Simulation summary

formula & symmetry & system & functional & remark & result \\
\hline
AlCrZn$_2$ & P4/mmm, No. 123 & - & r2SCAN + SOC & - & orbital contribution to the Cr magnetic moment with spins oriented along the c axis -0.013 Bohr magnetons; m$_L$(Cr) with spins along the a direction -0.015 Bohr magnetons \\
CuNiS$_2$ & P$\bar{4}$m2, No. 115 & - & r2SCAN + SOC & - & magnetic anisotropy energy density -0.046 MJ/m³; MCA energy -0.019 meV per magnetic atom \\
B$_2$OsY & Pnma, No. 62 & 189Os Mössbauer spectrum & r2SCAN meta-GGA & - & Os IS (vs. 189Ir source) -0.04 mm/s; eQV_zz(Os) 11.79 mm/s; osmium electric field gradient (V$_{zz}$) 16.6 ×10²¹ V/m²; quadrupole asymmetry parameter for osmium 0.76 \\
TlBa2CuO5 & P4/mmm & - & r2SCAN meta-GGA & - & unscreened plasma energy (minimum over polarisation directions) 0.79 eV; lowest plasmon frequency 21.59 eV; energy width ΔE of the hyperbolic window 0.19 eV \\
Bi$_6$O$_{18}$TeTi$_3$ & P1, No. 1 & missing O atom, Wyckoff site 1a, x = 0.39, y = 0.04, z = 0.91 & DD-RSH-CAM & further charges may be stable & (2+/0) CTL above the VBM 3.58 eV; (2+/0) CTL below the CBM 0.82 eV \\
Pd5PtBi2 & Pbam & - & r2SCAN meta-GGA & - & platinum electric field gradient (V$_{zz}$) -17.7 ×10²¹ V/m²; quadrupole asymmetry parameter for platinum 0.03; quadrupole asymmetry parameter for bismuth 0.21 \\
ClCuF$_{10}$ & P2$_1$/c, No. 14 & - & r2SCAN+rVV10 shifted to the HSE06 gap & - & linear absorption coefficient (direct transitions, 589 nm) 24 per μm \\
interface between rhodium ditelluride and 3C-SiC(100) & - & - & r2SCAN with HSE06 band edges & this method failed its lab check & electron injection barrier 0.20 eV; hole injection barrier 2.02 eV \\
BaIO$_6$Pt & P312, No. 149 & - & r2SCAN shifted to the HSE06 gap & - & refractive index at 589 nm (E ⊥ c) 2.26; c-axis refractive index at 589 nm 1.86 \\
GaSSb & Cmc2$_1$, No. 36 & - & r2SCAN+rVV10 & - & fraction of daylight transmitted by a 10-nm-thick film 57 % \\
Au$_2$Ca$_8$Pd & Cm, No. 8 & 197Au Mössbauer spectrum & r2SCAN meta-GGA & - & Au quadrupole splitting -1.87 mm/s; gold electric field gradient (V$_{zz}$) -17.1 ×10²¹ V/m²; quadrupole asymmetry parameter for gold 0.42 \\
NiRh6Pt5 & Immm & - & r2SCAN + SOC & - & magnetic anisotropy energy density 1.69 MJ/m³; MCA energy 1.8 meV per magnetic atom; μ₀H_a 12 T; magnetic hardness parameter 4.16; theoretical maximum energy product 24 kJ/m³ \\
Ag2PbHgBr6 & R3 & - & r2SCAN+rVV10 & - & mercury electric field gradient (V$_{zz}$) 2.88 ×10²¹ V/m²; quadrupole asymmetry parameter for mercury 0.00; Hg quadrupolar coupling magnitude 26.9 MHz; maximum mercury nuclear quadrupole resonance (NQR) frequency 13.5 MHz \\
CoGaS$_7$Tb$_3$ & P6$_3$, No. 173 & - & r2SCAN meta-GGA & - & average Bader charge of Tb 1.98 e; average Bader charge of Co 0.94 e; average Bader charge of Ga 1.32 e; average Bader charge of S -1.17 e \\
HfCrMn & Imma & - & r2SCAN + SOC & - & m$_L$(Hf) with spins along the a direction 0.011 Bohr magnetons; m$_L$(Mn) with spins along the a direction -0.006 Bohr magnetons; orbital contribution to the Hf magnetic moment with spins oriented along the c axis -0.003 Bohr magnetons; orbital contribution to the Mn magnetic moment with spins oriented along the c axis -0.005 Bohr magnetons \\
Ba2ScO4 & I4/mmm & - & HSE06 hybrid DFT & - & magnitude of the largest O magnetic moment within atomic spheres 0.38 Bohr magnetons \\
B4 OZn & - & substitutional C on the Zn site, in the growth regime where the defect forms most readily & r2SCAN with HSE06 band edges & further charges may be stable & formation energy in the +2 charge state with the Fermi level at the valence band maximum -1.10 eV; formation energy in the +1 charge state with the Fermi level at the valence band maximum 1.30 eV \\
O$_3$RuSr & P6$_3$/mmc, No. 194 & - & r2SCAN meta-GGA & - & Néel temperature 293 K; spin-wave velocity along the fastest direction 23 km/s; lowest magnon velocity 17 km/s \\
film of a-Ti$_{0.7}$Ta$_{0.3}$O$_{2.15}$ on 4H-SiC & - & - & r2SCAN with hybrid band edges & a learned potential made the glass; this method failed a lab check: barrier for electrons & conduction band offset (CBO, the insulator relative to the semiconductor) -0.173 eV \\
Ir6Ga3Sn2B2 & P-62m & - & r2SCAN meta-GGA & - & iridium electric field gradient (V$_{zz}$) -24.8 ×10²¹ V/m²; quadrupole asymmetry parameter for iridium 0.69; Ir quadrupolar coupling magnitude 489 MHz; maximum iridium nuclear quadrupole resonance (NQR) frequency 264 MHz \\
As$_3$Ba$_2$Mg$_2$ & C2/m, No. 12 & electrons & r2SCAN + SOC & The undoped crystal's own electrons and holes change the coefficient by 10 μV/K or more up to 10¹⁸ per cm³ at 600 K and up to 10¹⁹ at 900 K, and the second set's often at heavier doping and lower temperature too. Those values hang on the gap, and on giving electrons and holes the same relaxation time. r2SCAN usually makes a gap too narrow & Seebeck coefficient α for a doping density of 1e+21/cm³ at 300 K -8 μV/K \\
C$_3$Ca$_3$N$_3$Rh & P6$_3$/m, No. 176 & evaluated at temperature T = 300 K & r2SCAN meta-GGA & - & median phonon mean free path for heat conduction 18 nm; median heat-carrier lifetime 5.8 ps \\
B$_4$Ba$_2$O$_{11}$Sc$_2$ & C2/c, No. 15 & substitutional Zr on the Sc site, Wyckoff 4c, x = 0.25, y = 0.25, z = 0, in the chemical potential limit that most favors the defect & r2SCAN with HSE06 band edges & further charges may be stable & formation energy with the Fermi level at midgap -0.44 eV \\
hexagonal BN & - & substitutional C on the N site adjacent to a missing N atom & HSE06 hybrid DFT & C_N–v_N(0) is lower with its parts further apart & (1+/0) CTL above the VBM 1.15 eV; (1+/0) CTL below the CBM 4.40 eV \\
Ba$_3$OSb$_2$ & Pbam, No. 55 & H interstitial & DD-RSH-CAM & - & (1+/0) CTL above the VBM 0.96 eV; (1+/0) CTL below the CBM 0.16 eV \\
CuNaS$_3$Sn & P2$_1$/m, No. 11 & - & r2SCAN shifted to the HSE06 gap & - & linear absorption coefficient (direct transitions, 589 nm) 10 per μm \\
Co$_2$Al$_9$(101)/rhombohedral indium monoselenide (0001) stack & - & - & r2SCAN+rVV10 & this method failed a lab check: work of separation & ideal work of separation (W$_{sep}$) 0.66 J m⁻² \\
Sb$_2$TeSe$_2$(0001) on strontium oxide (100) & - & - & r2SCAN+rVV10 with HSE06 band edges & this method missed its lab check & barrier height for holes going from the film to the substrate 0.36 eV \\
Au$_2$Si$_2$Y$_5$ & Cmce, No. 64 & 197Au Mössbauer spectrum & r2SCAN meta-GGA & - & Au quadrupole splitting -2.18 mm/s; gold electric field gradient (V$_{zz}$) -19.8 ×10²¹ V/m²; quadrupole asymmetry parameter for gold 0.49 \\
AuGe$_3$Sc$_3$ & C2/m, No. 12 & - & r2SCAN meta-GGA & - & gold electric field gradient (V$_{zz}$) 12.5 ×10²¹ V/m²; quadrupole asymmetry parameter for gold 0.25; Au quadrupolar coupling magnitude 165 MHz; maximum gold nuclear quadrupole resonance (NQR) frequency 83.3 MHz \\
zinc monoarsenide (001) on calcium orthovanadate (100) & - & - & r2SCAN+rVV10 with HSE06 band edges & - & barrier height for holes going from the film to the substrate 4.16 eV; barrier height for electrons going from the substrate to the film 0.07 eV \\
ringwoodite (Mg$_2$O$_4$Si) & - & Mg self-interstitial, in the growth regime where the defect forms most readily & r2SCAN with HSE06 band edges & further charges may be stable & formation energy with the Fermi level at midgap 3.71 eV \\